Computed values

formula & symmetry & system & theory & calculated minimum direct energy gap [eV] & experiment \\
\hline
ordered Sc₀.₇₅Ga₀.₂₅N & Cmmm, No. 65 & - & DFT (PBE) & 0.559 & - \\
ordered InGa₀.₅Al₀.₅S₃ & P6̄m2, No. 187 & at 0.5 GPa & HSE06@PBE & 1.067 & - \\
SiCO₄ & C2, No. 5 & - & HSE06@PBE & 8.314 & - \\
YSc4InN6 & Cm & - & HSE03 & 1.412 & - \\
ordered W₀.₂₅Mo₀.₇₅S₀.₂₅Se₁.₇₅ & - & 2D form, -1% biaxial strain in its plane & DFT (PBE) & 1.522 & - \\
BaTiO₃ & C222₁, No. 20 & +2.4% biaxial strain in the (001) plane & LAK & 2.650 & unstrained BaTiO3 (P4mm): smallest direct gap = 3.05 eV (298 K, optical absorption) \\
Ba2SrHf3O9 & Cmmm & - & DFT (PBE) & 3.868 & - \\
ordered Cd₀.₂₅Mg₀.₇₅F₂ & C2/m, No. 12 & - & HSE06@PBE & 7.478 & - \\